Simulation summary

rigid-ion Morse (force field) run on CoNiO6Ti2 in #146, +0.5% strain applied along the [0001] axis finished: atomic volume = 10.5 A^3/atom
SevenNet-l3i5 (machine-learned potential) run on SrBa2F6 in P-3m1 finished: heat of formation = -3.94 eV/atom
Stillinger-Weber (force field) run on Cd3HgS2Se2 in #156 finished: bulk modulus K = 58 GPa
HSE06 run on CdMgO3Zn in #156, under biaxial strain of +1% in the (0001) plane, other dimensions fixed finished: calculated bandgap = 1.35 eV
PBEsol run on Cu7O4Tl in #12 finished: calculated minimum direct band gap = 0.480 eV
PBE+D3(BJ) run on Mo2S5Se3V2 in #156, -1.6% strain applied along the [1-100] axis finished: average strain perpendicular to the loading direction = 0.320 %
PET-OMat-S (machine-learned potential) run on α-MgO4S, uniaxially strained by +2.4% along [010], zero transverse strain finished: strain energy = 2.626 meV per atom, σ (uniaxial, tension positive) = 3.021 GPa
PBE run on AgPb3 in #221, constrained to the AgSb3 lattice finished: ⟨d_NN⟩ = 3.309 angstrom, avg. NN distance at the Pb site (12 neighbors) = 3.309 angstrom